Simulation summary

r²SCAN50 run on Ba2SH2 [P-3m1], Sb substituting for S, 1 in 6 finished: net spin moment of the cell = 1 μB, largest spin moment on one atom = 0.517 μB